Simulation summary

Calculations on orthorhombic osmium diboride (at 6 GPa) with DFT-PBEsol yield an average DOS within approximately ±0.2 eV of the Fermi level of 0.204 states/eV per atom, a polarization-averaged intraband plasma energy of 4.643 eV and a product of resistivity and electron mean free path, averaged over directions of 14.86 10⁻¹⁶ Ω m².